compound & case & theory & work function [eV] \\
\hline
Zr2Ge & (100) film, about 8 Å thick, with Sn for the outermost Ge & GAM & 3.7 \\